Calculated properties

With WC, we obtain for Ba3In2Ge4 in C2/m (remark: doubtful: it includes the strain energy of another functional's geometry) a formation energy of -0.61 eV per atom.
Calculations on La2Pt4InSi3 in P-4m2 with PET-MAD-S 1.6 (machine-learned potential) yield a formation energy of -1.10 eV per atom.
Calculations on CrTiBr5 in Immm with TM (remark: doubtful: it includes the strain energy of another functional's geometry) yield a formation energy of -0.95 eV per atom.
Calculations on ZnCoS2 in P-4m2 with r²SCAN+rVV10 yield a formation energy of -0.54 eV per atom.
With r²SCAN-L, we obtain for Hf2Ta3As4 in Cm (remark: doubtful: it includes the strain energy of another functional's geometry) a formation energy of -0.56 eV per atom.
With AM05, we obtain for Nb2C in Pnma (remark: doubtful: it includes the strain energy of another functional's geometry) a formation energy of -0.56 eV per atom. In the lab, Nb2C (phase not stated) shows a formation enthalpy of -45.4 kcal/mol, or -0.656 eV/atom (298 K).
With LDA, we obtain for Pd2Pt3Ni2 in I4mm (remark: doubtful: it includes the strain energy of another functional's geometry) a formation energy of 0.00 eV per atom.
Calculations on Hf2Mn2N in Cmmm with PBEsol yield a formation energy of -0.68 eV per atom.
With PBEsol, we obtain for La2FeAlO6 in P4/mmm (remark: doubtful) a formation energy of -2.90 eV per atom.
Calculations on As2O2Se in I4/mmm with PBEsol+D3(BJ) (remark: doubtful: it includes the strain energy of another functional's geometry) yield a formation energy of -0.59 eV per atom.
Calculations on Te3Se4 in C2/m with vdW-DF3-opt2 yield a formation energy of 0.08 eV per atom.
With PBEsol, we obtain for BeCu2SiTeSe3 in Pm a formation energy of -0.23 eV per atom.
Calculations on AgNi2Sn4 in R-3m with LDA yield a formation energy of -0.13 eV per atom.
Calculations on RhAuCu4 in Pmmm with optPBE-vdW (remark: doubtful: it includes the strain energy of another functional's geometry) yield a formation energy of 0.04 eV per atom.
Calculations on NbCo2Si in Fm-3m with vdW-DF2 yield a formation energy of -0.18 eV per atom.
Calculations on IrRhSn4 in P4/mmm with PET-OMat-S (machine-learned potential) yield a formation energy of -0.36 eV per atom.